Simulation summary

Task: estimate the DFT-r2SCAN result for Mg3Zn3Se5O (space group R32) (remark: doubtful: the cell and its end members may not have kept one structure).
Answer: mixing enthalpy with respect to P-6m2 MgZnO2 and P-6m2 MgZnSe2 123.4 meV per atom